Computed values

formula & space group & case & functional & remark & result \\
\hline
bare monoclinic HfO2(-111) & - & surface Hf atom (bonded to 6 O, and to N of the adsorbate; 0.9 Å below the adsorbate-free surface's top heavy atom) beside reacted SiMe2(NMe2)2 (split into C4H12NSi (on Hf and O) and C2H6N (on Hf)), coverage 0.76 per nm² & r²SCAN ΔSCF on r²SCAN+rVV10 geometries & its lab check passed, but had no case like this; other products may be lower; less sure for a transition metal in a compound & Hf 4f7/2 BE shift from the substrate signal 0.27 eV; Hf 4f7/2 XPS shift due to initial-state effects, measured from the substrate's own peak 0.27 eV; final-state contribution to the Hf 4f7/2 core-level shift relative to the substrate peak 0.00 eV \\
amorphous SiO2 with 4.1 OH per nm² & - & reaction O-H* + Mo(C6H6)2 → O-Mo(C6H6)(C6H6·H)* at a full inhibitor layer of (dimethylamino)trimethylsilane (bound by SiMe3(NMe2) + H* → SiC3H9* + C2H7N; 2.8 per nm²), less one molecule per cell,, 1.45 nm² cell, gas at 10 Pa & transition-state theory on HSE06-D3(BJ)//r²SCAN+rVV10 & not checked against measurements; a structure isn't fully relaxed; one patch of a glass that a learned potential made; the slab has a lower form; with estimated vibrations & log10 of the forward rate per site in s⁻¹ at 250 °C, ignoring the reverse reaction -15.5 \\
silicon at the [1-10] tilt Σ3 (112) symmetric coincidence-site-lattice grain boundary in BCC Mo & - & 0.73 nm² per solute atom & PBEsol & only its sign in r2SCAN was checked against measurements & Rice-Wang ΔW_sep per solute, no solute migration to a better surface site after cleavage (< 0 embrittling) -1.13 eV \\
step in which adsorbed CH3C(CH2)CHC(CH2)CH2 and adsorbed O react to give adsorbed CH3C(CH)CHC(CH2)CH2 and adsorbed OH on Ru(10-15) & - & - & rev-vdW-DF2 & not checked against measurements & ΔEr (each adsorbed species calculated separately) 0.48 eV \\
O-site vacancy in a low-density amorphous InGaZnO4 model (5.24 g/cm³) & - & averaged over 3 sites with 1 Ga and 2 Zn around the O site & HSE06 & a learned potential made the glass; probably too shallow; leaves out levels buried in the valence band & Ed − EC (filled KS defect level), q = 0 -1.67 eV \\
aqueous-phase scission of the silicon–oxygen bond in Si(OH)F2-OSiH3 (a molecular model for SiO2) by the F⁻ ion & - & plus 2 explicit H2O, etchant conc. 1 M, proceeding associatively & PBE0-D3(BJ)/SMD//B3LYP-D4 & this method missed its lab check; in ωB97M-V/SMD it lies below a neighboring minimum, so is no barrier from that side & ΔG‡(TS2) with respect to the separated reactants for Si–O bond formation at 25 °C 12.4 kJ/mol \\
amorphous In-Zn-O with In:Zn = 1:3 & - & Zn atom (bonded to 4 O; 3.81 Å from the defect) at interstitial H (charge -1; as H on metal; nearest metals Zn at 1.7 Å, Zn at 1.7 Å, Zn at 2.6 Å, Zn at 2.6 Å and Zn at 2.7 Å) & LAK on r²SCAN geometries & such values missed their lab check; a learned potential made the glass; usually not the lowest form at this charge & C_Q(⁶⁷Zn) 22.1 MHz \\
cleavage of the Si–O bond in Si(OSiH3)2(CH3)-OSiH3, a molecular model of low-k organosilicate glass, by aqueous HF + H3O⁺ & - & reactants plus 3 explicit H2O, preformed etchant complex conc. 1 M, associative mechanism, alt. to lowest path found & DLPNO-CCSD(T)/CBS//B3LYP-D4 plus ωB97M-V/SMD solvation & this method missed its lab check & largest free energy barrier at 25 °C measured from the reactants or any preceding minimum 95.8 kJ/mol \\
reaction W(CH3C(CH2)(CH3)N)((CH3)3CN)(N(CH3)2)2* → W((CH3)3CN)(N(CH3)2)2* + CH3C(CH2)(CH3)N* on Si-terminated tetragonal WSi2(112) & - & - & harmonic transition-state theory on r²SCAN+rVV10//rev-vdW-DF2 & the same calculation in rev-vdW-DF2 missed its lab check on barriers & log10(kf/s⁻¹) at 200 °C -5.0; log10(kf/s⁻¹) at 300 °C -2.0; log10(kf/s⁻¹) at 400 °C 0.1; log10(k_rev/s⁻¹) at 300 °C, per site at unit coverages -13.3 \\
the gas-phase dissociation SiMe3(nPr)⁺ → SiMe2(nPr)⁺ + CH3 & - & - & ωB97M-V//ωB97X-D3(BJ) & not checked against measurements & dissociation energy (T = 0 K) 1.10 eV \\
CH3Cl(ads) on NiAl(110) with Al/Ni termination & - & - & rev-vdW-DF2 & this method missed its lab check & Ead (negative = bound) -0.32 eV; formation energy referenced to gas-phase CH4, HCl and H2 0.52 eV \\
interface between SiO2 and Si(001) & - & Si dangling bond (backed by three Si, a model of the Pb1 centre) with added O near the interface, Si side of interface 2, d = 0.7 Å & HSE06 & one site in one model & net spin moment, q = -1 0.00 Bohr magnetons; length of the shortest bond formed by the O atom, with Si, charge state -1 1.551 Å; IAO atomic charge of O for the defect in charge state -1 -0.99 e \\
a-Al2O3 with an OH site density of 7.2 sites/nm² & - & reaction GaCl3 → GaCl2* + Cl*, cell footprint 1.11 nm², gas pressure set to 10 Pa & transition-state theory on rev-vdW-DF2//r²SCAN+rVV10 & this method missed its lab check on sticking probabilities; a higher saddle may lie on the way; includes a surface proton's move; one patch of a glass that a learned potential made; other bonds change too; the product can fall back, so it assumes a further step that takes 1 s; the slab has a lower form & log10 of the net rate per site in s⁻¹ at 150 °C, for this reaction in the absence of competing ones -4.4; log10 of the net rate per site in s⁻¹ at 250 °C, for this reaction in the absence of competing ones -3.6; log10 of the net rate per site in s⁻¹ at 350 °C, for this reaction in the absence of competing ones -3.2; log10 of the net rate per site in s⁻¹ at 450 °C, for this reaction in the absence of competing ones -3.8 \\
Si(100)-(2×1) surface with every surface dimer terminated by one Br per atom & - & etch step (*Si)2(*SiBr)SiBr → the surface without it + SiBr2(g) (SiBr2 leaving, with its neighbour's Br), lateral cell area of 1.18 nm² & RPBE//r²SCAN+rVV10 & r2SCAN+rVV10 missed its lab check on desorption; for the first to leave a perfect terrace; other bonds change too & reaction energy to the separated products 3.73 eV \\
initially clean Cu(111) with 6.1 Cl atoms added per nm² & - & recoil ejection of Cl from the surface, PKA: outermost Cl with 3 Cl–Cu bonds to the surface, direction: outward normal, cell: 0.66 nm², temperature: 0 K & RPBE on r²SCAN geometries & the same calculation in r2SCAN missed its lab check on differences between elements' cohesive energies & unrelaxed removal energy of neutral Cl (all atoms fixed) 2.88 eV \\
ordered Si0.5Ge0.5 & F-43m & Si primary knock-on atom (PKA), 144-atom cell, T = 0 K, struck atom bound to 4 Ge atoms, initial momentum tilted about 3° from [100] and 53° from the direction of a bonding partner, Ge atom 4.2 Å forward along the recoil axis at a lateral offset of 1.8 Å & r²SCAN molecular dynamics & - & greatest distance of the primary recoil atom from its original site for an initial kinetic energy of 6.91 eV 1.42 Å; greatest distance of the primary recoil atom from its original site for an initial kinetic energy of 9.95 eV 2.86 Å; greatest distance of the primary recoil atom from its original site for an initial kinetic energy of 11.9 eV 3.35 Å; greatest distance of the primary recoil atom from its original site for an initial kinetic energy of 14.3 eV 3.76 Å; greatest distance of the primary recoil atom from its original site for an initial kinetic energy of 17.2 eV 5.60 Å; greatest distance of the primary recoil atom from its original site for an initial kinetic energy of 18.8 eV 6.24 Å \\
dissociative electron capture by gaseous ZrHF to give ZrH + F⁻ & - & - & PBE0-D3(BJ)//ωB97X-D3(BJ) & not checked against measurements; a ground state's spin is unsure & Eth (thermochemical, 0 K) 3.38 eV \\
N-vacancy defect near the interface between Si2N2O and Si(001) & - & 1.4 Å into the amorphous Si2N2O from interface 1, total charge +1, reaction: among the atoms of the N vacancy + H2, a step that breaks N-Si, Si-Si and H-H and forms Si-H and Si-H & HISS & one path at one site in one model; a more direct path may be much lower; not checked against measurements & activation energy of the forward reaction 1.18 eV; Ea,rev 1.40 eV \\
vacuum-separated Hf0.5Zr0.5O2 (112) slab containing 8 cation planes and constructed from the tetragonal structure (space group P42/nmc) & - & indexed on a 3.6 × 3.6 × 5.2 Å cell, Hf and Zr in alternate planes, in-plane lattice relaxed, with areas as cut, bare & PBEsol on r²SCAN+rVV10 geometries & not checked against measurements & E(parent bulk) − E(monoclinic P21/c bulk) 106.6 meV per cation \\
β-Si3N4 & P63/m & interstitial C, net spin 1 μB at charge +1 and 2 μB at charge 0, in a metastable form at charge +1 & r2SCAN & a lower electronic state was found; one vibration describes it poorly; such values missed their lab check & accepting-mode phonon energy ħΩ for charge state +1, along the +1/0 configuration coordinate 96 meV; dimensionless Huang–Rhys coupling constant S for the defect relaxing in charge state 0 from its charge +1 geometry 35; accepting-mode phonon energy ħΩ for charge state 0, along the +1/0 configuration coordinate 74 meV \\
amorphous In-Zn-O with In:Zn = 1:1 & - & O atom (bonded to 2 In and 1 Zn; 3.75 Å from the defect) at interstitial H (charge -1; as a hydroxyl; nearest metals Zn at 2.4 Å, Zn at 2.4 Å, Zn at 2.5 Å, In at 2.7 Å and In at 3.0 Å) & r2SCAN & such values missed their lab check; a learned potential made the glass; it may ionize in a larger cell; metals trap two of the electrons, and in HSE06 such forms are almost never as stable as charge +1 & C_Q(¹⁷O) 5.15 MHz; asymmetry parameter η of the electric field gradient tensor 0.68 \\
the reaction CH3CH* → CH3* + CH* on Si-terminated TiSi(210) (axes b < c < a) & - & - & optB88-vdW//rev-vdW-DF2 & the same calculation in rev-vdW-DF2 missed its lab check & activation barrier relative to the adsorbed reactant 1.64 eV \\
one Cu atom on free-standing monolayer 1T-ZrS2 with one S vacancy in the upper face & - & at the transition state for passing through & r²SCAN+rVV10 & the spin state depends on the k-mesh & m_Hirshfeld(Cu) 0.00 Bohr magnetons; net magnetic moment (spin) 1 Bohr magnetons \\
one additional O atom incorporated in an amorphous Al60Ti40 matrix & - & ensemble average over cells, no zero-point contribution & PBEsol on rescaled r²SCAN geometries & not checked against measurements; for H in metallic glasses such barriers are mostly above the measured ones; a learned potential made the glass & per-atom permeation barrier with respect to gaseous triplet O2 -3.03 eV; Ea for diffusion 1.82 eV \\